{"compound": "triclinic PNTe", "space_group": "P-1", "method": "r²SCAN+rVV10", "calculated band gap [eV]": 0.00}
{"compound": "Mg4Te3S", "space_group": "Amm2", "method": "HSE", "calculated lowest direct bandgap [eV]": 2.54, "calculated band gap including spin-orbit coupling [eV]": 2.39}
{"compound": "half-Heusler TiRhSb", "space_group": "F-43m", "method": "AMSET (on r²SCAN's bands)", "electron mobility in the cell [cm²/(V s)]": 106.3, "hole drift mobility in the PV cell [cm²/(V s)]": 56.3}
{"compound": "cubic Tb4CoCd", "space_group": "F-43m", "method": "r²SCAN", "theoretical density [g/cc]": 8.92, "formation energy ΔE_cp relative to the most competing phases [meV per atom]": -31, "DOS(E_F) [per eV per atom]": 0.67}
{"compound": "monoclinic Sc9Ti13N26", "space_group": "C2/m", "method": "r²SCAN", "total magnetic moment per atom [μ_B/atom]": 0.00}
{"compound": "trigonal WBe2C2", "space_group": "P-3m1", "method": "r²SCAN", "enthalpy of formation [eV/atom]": -0.06}
{"compound": "orthorhombic Zn3NiS5", "space_group": "Cmc2_1", "method": "r²SCAN+rVV10", "maximum atomic magnetic moment μ_max [μ_B]": 1.45, "energy change from FM to the most stable non-FM ordering [meV per magnetic atom]": -24}
{"compound": "monoclinic MgGeO2(OH)2", "space_group": "P2_1", "method": "HSE06+D3", "calculated band gap [eV]": 5.65}
{"compound": "trigonal Ti2C", "space_group": "P-3m1", "system": "double counting: fixed, bands: r2scan, kelvin: 600", "method": "r²SCAN+DMFT at 600 K with a fixed double counting", "percentage of magnetic-ion-derived states at the poorer edge of the DMFT gap E_g, reported as 0 if E_g is zero or set by a wide band [%]": 0.00}
{"compound": "tetragonal YCo3Si", "space_group": "P4/nmm", "method": "r²SCAN", "total magnetic moment per atom [μ_B/atom]": 1.13}
{"compound": "hexagonal RbB4CN3", "space_group": "P-6m2", "system": "(0001) face", "method": "r²SCAN+rVV10", "remark": "perhaps lowered by a distortion", "surface formation energy [J/m^2]": 0.59}
{"compound": "tetragonal SrMgFe2", "space_group": "P4/nmm", "method": "r²SCAN", "V/N [Å³/atom]": 24.2}